First-principles data

OH-terminated α-cristobalite SiO₂(101) with 4.9 single Si-OH groups per nm², band of the C-C stretch of CH bonded to two C and Hf (mixed with the bend of CH bonded to two C and Hf; the higher in wavenumber of 2 such; 4 modes per cell) at the reacting site after the step O-Hf(C5H5)2Cl* + H2O → O-Hf(C5H5)2(OH)* + HCl (earlier: HfCp2Cl2 binds at O-H and loses Cl as HCl), 1.6 nm² supercell
functional: rev-vdW-DF2
remark: the product may have lower forms
mean length of the stretching bonds: 1.421 Å